* gaseous TaCl4(Me-amd), name: tetrachloro(N,N'-dimethylacetamidinato)tantalum: B2GP-PLYP-D3(BJ)//ωB97X-D3(BJ) (remark: not checked against measurements) IP_vert 8.86 eV, AIE 8.33 eV, electron affinity (vertical) 1.54 eV, adiabatic electron affinity (AEA) 1.78 eV, E(neutral) − E(anion) at the anion's equilibrium geometry 1.99 eV
* gaseous CrOCl4, name: tetrachlorooxochromium: ωB97M-V//ωB97X-D3(BJ) (remark: not checked against measurements; spin-contaminated) IP_vert 10.85 eV
* gaseous NbF5(OMe2), name: (dimethyl ether)pentafluoroniobium: r2SCAN-D4//ωB97X-D3(BJ) (remark: not checked against measurements) IP_vert 11.26 eV, adiabatic ionization potential (cation consists of loosely bound fragments) 10.08 eV, electron affinity (vertical) 0.50 eV, adiabatic electron affinity (AEA) 1.09 eV, E(neutral) − E(anion) at the anion's equilibrium geometry 1.73 eV
* gaseous Mg(EtCp)(OH), name: (ethylcyclopentadienyl)(hydroxo)magnesium: B2GP-PLYP-D3(BJ)//ωB97X-D3(BJ) (remark: not checked against measurements) IP_vert 8.52 eV, AIE 8.16 eV
* gaseous BH(tBu)2, name: bis(tert-butyl)borane: r2SCAN-D4//ωB97X-D3(BJ) (remark: this method's mean absolute error is over its lab check's limit) IP_vert 8.95 eV
* gaseous Co(NO), name: nitrosylcobalt: ωB97M-V//ωB97X-D3(BJ) (remark: the double hybrid and the other functionals disagree; a ground state's spin is unsure; spin-contaminated; lacks the spin-orbit correction) IP_vert 7.35 eV
* gaseous MnCp(C2H4)(CO)2, name: dicarbonyl(cyclopentadienyl)(ethylene)manganese: PBE0-D3(BJ)//ωB97X-D3(BJ) (remark: not checked against measurements) IP_vert 7.25 eV, E(neutral) − E(anion) at the optimised anion geometry (weakly bound fragments) 1.69 eV
* gaseous Mg(NHMe)(NEtMe), name: (ethylmethylamido)(methylamido)magnesium: r2SCAN-D4//ωB97X-D3(BJ) (remark: not checked against measurements) IP_vert 6.79 eV, AIE 6.66 eV, adiabatic electron affinity (AEA) 0.47 eV, E(neutral) − E(anion) at the anion's equilibrium geometry 1.08 eV
* gaseous Co(acac)(C4H6), name: (acetylacetonato)(butadiene)cobalt: PBE0-D3(BJ)//ωB97X-D3(BJ) (remark: not checked against measurements) IP_vert 7.09 eV
* gaseous CoH(iPr-amd), name: (N,N'-diisopropylacetamidinato)hydridocobalt: ωB97M-V//ωB97X-D3(BJ) (remark: not checked against measurements; not a one-electron transition, so may not be a spectrum's first strong band) IP_vert 7.50 eV
* gaseous NbF4(OiPr), name: tetrafluoro(isopropoxo)niobium: B2GP-PLYP-D3(BJ)//ωB97X-D3(BJ) (remark: not checked against measurements; an electronic state is unsure) IP_vert 12.01 eV, electron affinity (vertical) 0.42 eV
* gaseous Mo(acac)3, name: tris(acetylacetonato)molybdenum: B2GP-PLYP-D3(BJ)//ωB97X-D3(BJ) (remark: not checked against measurements) IP_vert 6.30 eV, AIE 5.68 eV, E(neutral) − E(anion) at the anion's equilibrium geometry 0.56 eV